1. orthorhombic OsSr2CsO5 (Immm, #71): DFT (r2SCAN) separation of the two highest valence bands in the VBM spin channel 0.06 eV
2. Zr4CoSi (I422): DFT (r2SCAN) per-atom electron population of the occupied Zr(4d) states 3.1, DOS-weighted average of E − EF over occupied Zr 4d states -1.53 eV, per-atom electron population of the occupied Co(3d) states 7.8, DOS-weighted average of E − EF over occupied Co 3d states -2.17 eV, per-atom electron population of the occupied Si(3p) states 3.1, DOS-weighted average of E − EF over occupied Si 3p states -2.84 eV
3. rhombohedral MoW4Ta2 (R-3m, #166): DFT (r2SCAN) enthalpy of formation -0.13 eV per atom
4. rhombohedral Pb2YbP2 (R-3m, #166): r2SCAN+rVV10 R at λ = 450 nm 41 %, R at λ = 550 nm 38 %, R at λ = 633 nm 40 %, R at λ = 650 nm 40 %
5. monoclinic Li4MnV3P4O16 (Pm, #6): hybrid DFT (HSE06) maximum absolute local magnetic moment on Mn (atomic-sphere integration) 4.25 μB, maximum absolute local magnetic moment on V (atomic-sphere integration) 2.30 μB
6. triclinic W2CrLi4SbO12 (P1, #1): r2SCAN+U size of the spin moment per chromium atom with spin-orbit interaction included 2.37 μB
7. YGaAl4 (Immm): DFT (r2SCAN) wavelength of the reflectance dip 570 nm, reflectance at the dip 69 %
8. monoclinic MnPbKCl5 (C2/c, #15): r2SCAN+U+rVV10 total magnetic moment per atom 0.00 Bohr magnetons per atom